Computed values

CaAuZn₂, film, in (010) orientation,, thickness ≈ 10 Å, indices referred to the ordered cell, Li substituted for the outermost Ca / HSE06 hybrid DFT / electron work function: 3.60 eV
Au₃Ge₂ (P1̄), (1 1 0) surface plane, slab thickness = 8.9 Å / DFT (PBEsol) / electron work function: 4.81 eV
Zr₂Ni₂In (Cmmm), (1 1 0) surface plane, slab thickness = 7.5 Å / DFT-LDA / electron work function: 3.86 eV
RbMo3Se3 (P63/m), (0001) surface, 11.2 Å film / DFT-LDA / electron work function: 4.58 eV
CoNi2Cu5 (R3m), (11-20) surface, 5.0 Å film / r2SCAN+rVV10 / electron work function: 4.43 eV
MgLaRhSi₂ (I4̄m2), (1 0 0) surface plane, slab thickness = 10.3 Å / r2SCAN meta-GGA / electron work function: 3.66 eV
Ti₄Al₃ (P6₃/m), (0001) surface plane, slab thickness = 9.0 Å / DFT (PBEsol) / electron work function: 4.40 eV
V₃Ga₂, film, in (100) orientation,, approx. thickness 10 Å, Al instead of the outermost Ga / DFT (PBEsol) / electron work function: 4.34 eV
Au₄InGa₂ (R3̄m), (101̄1) surface plane, slab thickness = 3.6 Å / DFT (PBEsol) / electron work function: 4.56 eV
Ca₄PtAu (P4/mmm), (1 0 1) surface plane, slab thickness = 16.2 Å / r2SCAN meta-GGA / electron work function: 2.68 eV
V₂IrC (R3m), (112̄0) surface plane, slab thickness = 5.6 Å / HSE06 hybrid DFT / electron work function: 4.20 eV
Nb₂In₅ (P4/mbm), (1 0 0) surface plane, slab thickness = 10.0 Å / DFT (PBEsol) / electron work function: 4.25 eV